Calculated properties

Crystal & System & Theory & Remark & Result \\
\hline
hydroxylated α-cristobalite SiO2(101) (single silanols, 4.9 OH/nm²) & C atom (in C6H14NSi; bonded to 2 H and 2 C; one of 2 alike) of the adsorbed product of the step O-H* + SiMe3(NC4H8) → O-SiMe2(NC4H8)* + CH4, adsorption density 0.61 nm⁻² & HSE06 ΔSCF on r2SCAN+rVV10 geometries & not checked against measurements; the product may have lower forms & core-level C 1s binding-energy shift (relative to C bonded to 2 H and 2 C in gaseous SiMe3(NC4H8)) 0.03 eV \\
clean (001) face of HfO2 in the monoclinic phase & C atom (bonded to 2 H and 2 C; one of 2 alike) of intact adsorbed Ru(EtCp)2, adsorption density 0.95 nm⁻² & PBEsol ΔSCF on r2SCAN+rVV10 geometries & not checked against measurements; the surface is metastable, as it has a lower form; partly dissociated, with a bond stretched by over 18%; a bond of the surface opens & core-level C 1s binding-energy shift (relative to C bonded to 2 H and 2 C in gaseous Ru(EtCp)2) -0.10 eV \\